Simulation summary

According to hybrid DFT (HSE06), B on C's site next to O on C's site in 4H-SiC [P63mc] (4H polytype, charge 0, spin 1/2, on the hexagonal site of C and the quasi-cubic site of C, about Cs symmetry, nucleus: Si with 4 C at 1.86 to 1.90 Å, 3.09 Å from the atom with the most spin, mean of 2 alike) has a net spin within the atom's Voronoi cell of 0.010 electrons, an integrated s spin density inside the atomic PAW sphere of 0.003 electrons and a p-orbital spin population in the atom's PAW sphere of 0.003 electrons. According to r2SCAN on HSE06 geometries, the germanium-carbon pair (Ge<sub>Si</sub>–C<sub>i</sub>) in elemental silicon (charge -1, spin 1/2, about Cs symmetry, nucleus: Si with 4 Si at 2.32 to 2.36 Å, 3.69 Å from the atom with the most spin, mean of 2 alike) has a net spin within the atom's Voronoi cell of 0.026 electrons. At the hybrid DFT (HSE06) level, the hydrogen-oxygen pair (H<sub>i</sub>–O<sub>i</sub>) in β-trisilicon tetranitride (charge 0, spin 1/2, about C1 symmetry, nucleus: Si with 4 N at 1.72 to 1.76 Å, 2.82 Å from the atom with the most spin) (remark: this charge is never the stable one) shows a net spin within the atom's Voronoi cell of 0.000 electrons, an integrated s spin density inside the atomic PAW sphere of -0.001 electrons, a p-orbital spin population in the atom's PAW sphere of -0.002 electrons and a d-orbital spin population in the atom's PAW sphere of 0.002 electrons. At the r2SCAN on HSE06 geometries level, Zn on Si's site in alpha-quartz SiO2 [P3221] (charge -1, spin 1/2, about C2 symmetry, nucleus: Si with 4 O at 1.59 to 1.63 Å, 1.59 Å from the atom with the most spin, mean of 2 alike) shows a net spin within the atom's Voronoi cell of 0.001 electrons. According to DD-PBE0 on HSE06 geometries, tungsten on the hafnium site (WHf) in m-hafnium dioxide (charge 0, spin 1, about C1 symmetry, nucleus: Hf with 7 O at 2.05 to 2.24 Å, 3.42 Å from the atom with the most spin) has a net spin within the atom's Voronoi cell of 0.004 electrons.